Task: estimate the transition-state theory on rev-vdW-DF2//r²SCAN+rVV10 result for tricarbonyl(trimethylenemethane)ruthenium adsorbed on non-crystalline SiO2 with 4.1 surface OH groups per square nanometer (1.45 nm² periodic slab model) (remark: not checked against measurements; one patch of a glass that a learned potential made; the reference surface relaxed to a lower form; the slab has a lower form).
Answer: Arrhenius activation energy of molecular desorption at 250 °C 0.61 eV, log10 of the rate constant for non-dissociative desorption in s⁻¹ at 150 °C 10.3, log10 of the rate constant for non-dissociative desorption in s⁻¹ at 250 °C 11.7 and log10 of the rate constant for non-dissociative desorption in s⁻¹ at 350 °C 12.7